Calculations on a Cs2Li2O4Ti(010) slab [P-1] with r2SCAN yield an ionization potential of 3.88 eV. With r2SCAN, we obtain for B2CoSc [Cmcm] a density of 5.20 g/cm³, an energy above competing phases of 55 meV/atom, a cohesive energy of 5.92 eV/atom and a states at Fermi level of 0.50 per eV per atom. Calculations on O6TiV2 [P21] with r²SCAN+U, with HSE06's ε∞ yield a highest vibration at Γ, with the longitudinal shift of 886 cm⁻¹ and a largest principal refractive index of 2.65. With HSE06, we obtain for Cu2LiS4Ta [P-42m] a calculated least direct gap of 3.30 eV. Calculations on Ca2Cu2SSi2Y [R-3m] with r2SCAN yield a formation energy of -1.02 eV/atom. Calculations on Hf2N7Sc5 [C2/m] with r2SCAN yield a bulk modulus of 233 GPa. With r2SCAN, we obtain for Ag2GeTeSe2 [Cmc21] a volume of 27.6 Å³/atom. Calculations on B1 scandium monoselenide with Meep, on r²SCAN yield a wire-grid extinction ratio at 365 nm of 5.2 dB and a wire-grid transmittance at 365 nm of 82 %. With r²SCAN with independent particles and HSE06's gap, we obtain for ZnBe4(CN2)5 [I-4] (gap: HSE06, wavelength: 355, thickness: 500) a spread of the onset of absorption between polarisations of 0.23 eV, an absorption coefficient at 355 nm of 0.00 per μm, a limiting solar efficiency of a film 500 nm thick of 0.0 %, an electronic permittivity by independent particles of 3.69 and a Abbe number of 36.7. Calculations on As2MgSe2Te2 [Pnma] with AMSET without the carriers' screening of phonons (r²SCAN's bands fitted to HSE06's, with spin-orbit coupling) yield a mobility of electrons at 300 K by AMSET of 159 cm²/(V s), a peak power factor with electrons at 300 K by AMSET of 11.0 μW/(cm K²), a Seebeck coefficient with 10¹⁹ electrons per cm³ at 300 K by AMSET of -240 μV/K, a peak figure of merit with electrons at 300 K for an assumed lattice of 0.29, a mobility of electrons at 300 K by AMSET along the second-best axis of 131 cm²/(V s) and a rate at which polar phonons scatter electrons in the pure crystal at 300 K of 34.8 per ps. With r2SCAN, we obtain for CuF6V [P-1] (remark: without scattering by spins) a lattice thermal conductivity along a at 300 K by the Boltzmann equation in r2SCAN of 4.13 W/(m K), a lattice thermal conductivity along b at 300 K by the Boltzmann equation in r2SCAN of 3.16 W/(m K), a lattice thermal conductivity along c at 300 K by the Boltzmann equation in r2SCAN of 6.07 W/(m K), a mean lattice thermal conductivity with one isotope of each element at 300 K by the Boltzmann equation in r2SCAN of 4.09 W/(m K) and a lattice thermal conductivity in its best direction at 300 K by the Boltzmann equation in r2SCAN of 6.08 W/(m K). Calculations on pyrochlore gadolinium stannate (temperature: 300) with r2SCAN yield a share of the heat-carrying phonons' scattering that is by four-phonon collisions at 300 K by the Boltzmann equation in r2SCAN of 8.4 % and a free path beyond which half of the heat is carried at 300 K by the Boltzmann equation in r2SCAN of 82.3 nm.